formula	space group	method	reflectance at 450 nm [%]	reflectance at 550 nm [%]	reflectance at 633 nm [%]	reflectance at 650 nm [%]
Al1 Fe2 Ga1 Ir2 Zr2	P-4m2, tetragonal	r²SCAN	43	41	40	40
ScHf2Ir4Zn	R-3m	r²SCAN	40	40	46	47
Ba2SrAu2 intermetallic	P4/mbm, tetragonal	r²SCAN	57	67	65	65
Hf2Pd3Au intermetallic	P4mm, tetragonal	r²SCAN	42	35	33	33
CaAuIn3 intermetallic	I4mm, tetragonal	r²SCAN	62	63	64	64
Nd2Re3Si5	P4/mnc	r²SCAN	42	43	44	45
palladium telluride Pd3Te	Fm-3m, cubic	r²SCAN	44	58	53	53
Sc5CuIn4 intermetallic	P4/mmm, tetragonal	r²SCAN	51	49	47	47
zirconium tantalum arsenide ZrTaAs	I4/mmm, tetragonal	r²SCAN	51	57	52	53
LaFe2Al3 intermetallic	P6/mmm, hexagonal	r²SCAN	48	53	54	55
Hf2TiAg intermetallic	P4/mmm, tetragonal	r²SCAN	56	64	67	68
BaPt2Zn5 intermetallic	Immm, orthorhombic	r²SCAN	55	69	70	69
barium strontium yttrium oxide Ba2SrYO4	P2/m, monoclinic	r²SCAN	4	7	30	33
Mn	I4/mmm, tetragonal	r²SCAN	30	36	33	32
LaRh2Ga9 intermetallic	P6/mmm, hexagonal	r²SCAN	65	64	65	65
Pt2InSn intermetallic	Pmmn, orthorhombic	r²SCAN	48	58	63	62
Ca2NiZn7 intermetallic	P-4m2, tetragonal	r²SCAN	70	72	75	76
La1 P1 S1 Y1	R3m, rhombohedral	r²SCAN	27	19	8	6
V2In intermetallic	I4/mmm, tetragonal	r²SCAN	55	54	54	54
BaCaPd8B2	P6/mmm	r²SCAN	50	52	49	49
Sr3Mg7Pt4 intermetallic	C2/m, monoclinic	r²SCAN	55	66	67	67
barium gold germanide BaAuGe3	I4mm, tetragonal	r²SCAN	56	54	58	59
YAu3Zn3 intermetallic	R-3, rhombohedral	r²SCAN	58	62	61	60
ZrIrAl intermetallic	Pnma, orthorhombic	r²SCAN	50	51	53	54